Computed values

- CdGa3 (Cmmm), +2% uniaxial strain along [010], other dimensions held: r²SCAN average nearest-neighbor distance ⟨d_NN⟩ 2.913 angstrom, minimum distance from Ga to its nearest neighbors 2.913 angstrom, maximum distance from Ga to its first-shell neighbors 3.153 angstrom
- AlWO4 (Cmmm, no. 65), +1.5% equibiaxial strain in (001), other strain components zero: r²SCAN average nearest-neighbor distance ⟨d_NN⟩ 1.921 angstrom, minimum distance from W to its nearest neighbors 1.927 angstrom, maximum distance from W to its first-shell neighbors 2.014 angstrom